Calculated properties

1. Bi<sub>3</sub>Ca (Cmcm): r2SCAN+rVV10 unscreened plasma energy of free electrons 5.62 eV, least unscreened plasma energy over polarisations 4.53 eV, lowest plasmon 13.51 eV, plasmonic quality −ε1/ε2 at 633 nm 0.99, sunlight absorbed by an opaque piece 24 %, daylight through a 10 nm film 27 %
2. BiZr<sub>3</sub> (P2<sub>1</sub>/m): r²SCAN unscreened plasma energy of free electrons 2.70 eV, least unscreened plasma energy over polarisations 2.03 eV, lowest plasmon 16.67 eV, sunlight absorbed by an opaque piece 45 %, daylight through a 10 nm film 24 %, width of hyperbolic range 0.00 eV
3. Ca2FePdN (P4/mmm): r²SCAN unscreened plasma energy of free electrons 1.87 eV, least unscreened plasma energy over polarisations 1.67 eV, lowest plasmon 9.69 eV, plasmonic quality −ε1/ε2 at 633 nm 0.04, sunlight absorbed by an opaque piece 48 %, daylight through a 10 nm film 29 %
4. Y12Cu6Sn (Im-3): r²SCAN unscreened plasma energy of free electrons 1.64 eV, lowest plasmon 12.44 eV, sunlight absorbed by an opaque piece 45 %, daylight through a 10 nm film 28 %, mean interband ε2 from 800 to 2500 nm 36
5. Ag<sub>3</sub>Ni<sub>2</sub>Y<sub>2</sub> (Cmmm): r²SCAN unscreened plasma energy of free electrons 3.82 eV, least unscreened plasma energy over polarisations 3.62 eV, lowest plasmon 9.77 eV, plasmonic quality −ε1/ε2 at 633 nm 0.24, sunlight absorbed by an opaque piece 40 %, daylight through a 10 nm film 26 %
6. Ba2Au4In3Sn (P-4m2): r²SCAN unscreened plasma energy of free electrons 4.19 eV, least unscreened plasma energy over polarisations 2.63 eV, lowest plasmon 10.12 eV, plasmonic quality −ε1/ε2 at 633 nm 0.78, sunlight absorbed by an opaque piece 34 %, daylight through a 10 nm film 30 %
7. GaIr<sub>2</sub>Ni<sub>4</sub>Si (P-4m2): r²SCAN unscreened plasma energy of free electrons 4.45 eV, least unscreened plasma energy over polarisations 3.93 eV, lowest plasmon 18.48 eV, plasmonic quality −ε1/ε2 at 633 nm 0.15, sunlight absorbed by an opaque piece 37 %, daylight through a 10 nm film 18 %
8. AlAu<sub>2</sub>CaZn (I-4m2): r²SCAN unscreened plasma energy of free electrons 6.38 eV, least unscreened plasma energy over polarisations 5.43 eV, lowest plasmon 8.32 eV, plasmonic quality −ε1/ε2 at 633 nm 1.4, sunlight absorbed by an opaque piece 24 %, daylight through a 10 nm film 32 %
9. Y2Rh2Zn (C2/c): r²SCAN unscreened plasma energy of free electrons 2.98 eV, least unscreened plasma energy over polarisations 2.82 eV, lowest plasmon 11.93 eV, sunlight absorbed by an opaque piece 44 %, daylight through a 10 nm film 25 %, width of hyperbolic range 0.00 eV
10. NiS<sub>3</sub>Se<sub>4</sub>Y<sub>8</sub> (R-3m): r²SCAN unscreened plasma energy of free electrons 2.51 eV, least unscreened plasma energy over polarisations 2.46 eV, lowest plasmon 16.87 eV, plasmonic quality −ε1/ε2 at 633 nm 0.28, sunlight absorbed by an opaque piece 54 %, daylight through a 10 nm film 63 %
11. Al<sub>2</sub>BaCu<sub>5</sub> (Immm): r²SCAN unscreened plasma energy of free electrons 5.27 eV, least unscreened plasma energy over polarisations 4.08 eV, lowest plasmon 11.34 eV, plasmonic quality −ε1/ε2 at 633 nm 1.9, sunlight absorbed by an opaque piece 26 %, daylight through a 10 nm film 41 %
12. Sn<sub>3</sub>SrZn<sub>4</sub> (P4/mmm): r²SCAN unscreened plasma energy of free electrons 4.30 eV, least unscreened plasma energy over polarisations 3.37 eV, lowest plasmon 12.34 eV, sunlight absorbed by an opaque piece 38 %, daylight through a 10 nm film 21 %, width of hyperbolic range 0.00 eV
13. Nb<sub>6</sub>ScSn<sub>5</sub> (R-3m): r²SCAN unscreened plasma energy of free electrons 1.88 eV, least unscreened plasma energy over polarisations 1.11 eV, lowest plasmon 17.50 eV, sunlight absorbed by an opaque piece 45 %, daylight through a 10 nm film 24 %, width of hyperbolic range 0.00 eV
14. Ti5WGa4 (P4/mmm): r²SCAN unscreened plasma energy of free electrons 2.45 eV, least unscreened plasma energy over polarisations 1.35 eV, lowest plasmon 18.17 eV, sunlight absorbed by an opaque piece 44 %, daylight through a 10 nm film 20 %, width of hyperbolic range 0.00 eV
15. MgMnPt<sub>6</sub> (P4/mmm): r²SCAN unscreened plasma energy of free electrons 5.83 eV, least unscreened plasma energy over polarisations 5.71 eV, lowest plasmon 21.35 eV, plasmonic quality −ε1/ε2 at 633 nm 0.23, sunlight absorbed by an opaque piece 32 %, daylight through a 10 nm film 17 %
16. C<sub>2</sub>TiV (R-3m): r²SCAN unscreened plasma energy of free electrons 4.85 eV, least unscreened plasma energy over polarisations 4.78 eV, lowest plasmon 12.48 eV, sunlight absorbed by an opaque piece 48 %, daylight through a 10 nm film 23 %, width of hyperbolic range 0.00 eV
17. AlP<sub>2</sub>Ta<sub>5</sub> (I4/mcm): r²SCAN unscreened plasma energy of free electrons 4.27 eV, least unscreened plasma energy over polarisations 4.21 eV, lowest plasmon 21.20 eV, sunlight absorbed by an opaque piece 42 %, daylight through a 10 nm film 20 %, width of hyperbolic range 0.00 eV
18. NbCuP2 (Pnma): r²SCAN unscreened plasma energy of free electrons 3.19 eV, least unscreened plasma energy over polarisations 2.98 eV, lowest plasmon 20.49 eV, sunlight absorbed by an opaque piece 46 %, daylight through a 10 nm film 22 %, width of hyperbolic range 0.00 eV
19. Cu<sub>2</sub>GaLa<sub>3</sub> (Cmmm): r²SCAN unscreened plasma energy of free electrons 3.54 eV, least unscreened plasma energy over polarisations 3.25 eV, lowest plasmon 11.29 eV, plasmonic quality −ε1/ε2 at 633 nm 0.22, sunlight absorbed by an opaque piece 39 %, daylight through a 10 nm film 27 %
20. Ca<sub>6</sub>GaIn<sub>5</sub> (Cmmm): r²SCAN unscreened plasma energy of free electrons 5.98 eV, least unscreened plasma energy over polarisations 5.80 eV, lowest plasmon 10.76 eV, plasmonic quality −ε1/ε2 at 633 nm 1.0, sunlight absorbed by an opaque piece 32 %, daylight through a 10 nm film 40 %
21. InPd<sub>2</sub>Zn (P4/mmm): r²SCAN unscreened plasma energy of free electrons 7.74 eV, least unscreened plasma energy over polarisations 7.39 eV, lowest plasmon 11.99 eV, plasmonic quality −ε1/ε2 at 633 nm 2.0, sunlight absorbed by an opaque piece 26 %, daylight through a 10 nm film 60 %
22. PSiV (C2/m): r²SCAN unscreened plasma energy of free electrons 2.44 eV, least unscreened plasma energy over polarisations 2.27 eV, sunlight absorbed by an opaque piece 47 %, daylight through a 10 nm film 16 %, width of hyperbolic range 0.00 eV, mean interband ε2 from 800 to 2500 nm 14
23. MoCrGa (I4mm): r²SCAN unscreened plasma energy of free electrons 2.04 eV, least unscreened plasma energy over polarisations 1.51 eV, lowest plasmon 19.79 eV, sunlight absorbed by an opaque piece 45 %, daylight through a 10 nm film 15 %, width of hyperbolic range 0.00 eV
24. Ca<sub>2</sub>GaPd<sub>5</sub>Zn<sub>2</sub> (P4/mbm): r²SCAN unscreened plasma energy of free electrons 4.34 eV, least unscreened plasma energy over polarisations 3.66 eV, lowest plasmon 10.14 eV, plasmonic quality −ε1/ε2 at 633 nm 0.71, sunlight absorbed by an opaque piece 37 %, daylight through a 10 nm film 37 %
25. BiPd<sub>4</sub> (Imma): r²SCAN unscreened plasma energy of free electrons 2.72 eV, least unscreened plasma energy over polarisations 2.50 eV, plasmonic quality −ε1/ε2 at 633 nm 0.28, sunlight absorbed by an opaque piece 37 %, daylight through a 10 nm film 21 %, width of hyperbolic range 0.00 eV
26. GaMn<sub>2</sub>Nb (Fm-3m): r²SCAN unscreened plasma energy of free electrons 4.40 eV, lowest plasmon 16.59 eV, plasmonic quality −ε1/ε2 at 633 nm 0.04, sunlight absorbed by an opaque piece 46 %, daylight through a 10 nm film 25 %, mean interband ε2 from 800 to 2500 nm 23
27. Be<sub>22</sub>W (Fd-3m): r²SCAN unscreened plasma energy of free electrons 3.80 eV, sunlight absorbed by an opaque piece 43 %, daylight through a 10 nm film 18 %, mean interband ε2 from 800 to 2500 nm 32
28. IrLaRh<sub>2</sub> (R-3m): r²SCAN unscreened plasma energy of free electrons 3.17 eV, least unscreened plasma energy over polarisations 3.03 eV, lowest plasmon 10.28 eV, plasmonic quality −ε1/ε2 at 633 nm 0.31, sunlight absorbed by an opaque piece 35 %, daylight through a 10 nm film 17 %
29. CaCuSi (P6<sub>3</sub>/mmc): r²SCAN unscreened plasma energy of free electrons 5.17 eV, least unscreened plasma energy over polarisations 2.12 eV, lowest plasmon 3.38 eV, width of clear window above plasmon 0.00 eV, plasmonic quality −ε1/ε2 at 633 nm 0.74, sunlight absorbed by an opaque piece 39 %
30. Ge<sub>3</sub>S<sub>4</sub>Sc<sub>8</sub>Se (R-3m): r²SCAN unscreened plasma energy of free electrons 3.68 eV, lowest plasmon 18.02 eV, sunlight absorbed by an opaque piece 57 %, daylight through a 10 nm film 35 %, width of hyperbolic range 0.00 eV, mean interband ε2 from 800 to 2500 nm 9.7
31. AgAlBa<sub>2</sub>Mg<sub>6</sub> (R-3m): r²SCAN unscreened plasma energy of free electrons 2.77 eV, least unscreened plasma energy over polarisations 2.10 eV, lowest plasmon 9.25 eV, plasmonic quality −ε1/ε2 at 633 nm 0.42, sunlight absorbed by an opaque piece 36 %, daylight through a 10 nm film 24 %
32. Ba2MgZn2 (C2/c): r²SCAN unscreened plasma energy of free electrons 2.50 eV, least unscreened plasma energy over polarisations 2.22 eV, lowest plasmon 9.18 eV, plasmonic quality −ε1/ε2 at 633 nm 1.0, sunlight absorbed by an opaque piece 35 %, daylight through a 10 nm film 45 %